Relaxed structures from a DFT study of the gas-phase ligand exchange NbF5 + Ga(CH3)3 → Nb(CH3)F4 + Ga(CH3)2F

They can include metastable forms and fragments. Learned potentials proposed many of the starting structures.

The products' complex (3 C, 5 F, 1 Ga, 9 H and 1 Nb atoms, singlet), relaxed in ωB97X-D3(BJ):
19
pbc="F F F"
Nb -0.718 0.309 -1.627
F 0.692 -0.402 -0.245
F -1.885 0.882 -2.939
F -1.727 -1.237 -1.343
F -1.361 0.802 0.267
F 0.105 1.984 -1.562
Ga 0.009 0.093 1.531
C 1.037 1.648 2.076
H 0.514 2.212 2.864
H 1.184 2.31 1.21
H 2.024 1.355 2.466
C 0.738 -0.601 -2.871
H 0.395 -0.472 -3.912
H 0.825 -1.672 -2.634
H 1.714 -0.113 -2.734
C -0.769 -1.531 2.259
H -1.476 -1.304 3.072
H -1.311 -2.063 1.463
H 0.009 -2.198 2.66

An intermediate (3 C, 5 F, 1 Ga, 9 H and 1 Nb atoms, singlet), relaxed in ωB97X-D3(BJ):
19
pbc="F F F"
Nb 0.575 2.031 -0.366
F 0.175 2.168 1.449
F 1.664 0.387 0.061
F 2.235 2.834 -0.388
F 0.475 1.443 -2.131
F -0.372 3.574 -0.758
Ga 0.17 -0.927 0.203
C -1.323 0.595 -0.234
H -1.668 1.622 -0.476
H -1.878 0.375 0.692
H -1.729 0.01 -1.073
C 0.054 -1.296 2.115
H 0.12 -0.357 2.684
H -0.901 -1.785 2.363
H 0.868 -1.962 2.44
C 0.357 -2.016 -1.404
H 0.544 -1.372 -2.276
H 1.194 -2.725 -1.306
H -0.558 -2.599 -1.593

An intermediate (3 C, 5 F, 1 Ga, 9 H and 1 Nb atoms, singlet), relaxed in ωB97X-D3(BJ):
19
pbc="F F F"
Nb -1.693 0.79 -1.056
F -3.492 0.787 -0.651
F -1.554 -0.902 -1.829
F -1.536 -0.096 0.749
F -1.202 2.395 -0.248
F -1.866 1.604 -2.711
Ga 0.428 -0.46 0.726
C 1.165 0.757 2.06
H 0.66 1.732 1.997
H 1.038 0.361 3.079
H 2.242 0.915 1.891
C 0.681 0.618 -1.144
H 0.333 0.861 -2.169
H 1.403 -0.186 -1.379
H 1.222 1.508 -0.796
C 0.527 -2.383 0.416
H 1.558 -2.691 0.177
H 0.21 -2.939 1.311
H -0.124 -2.67 -0.422
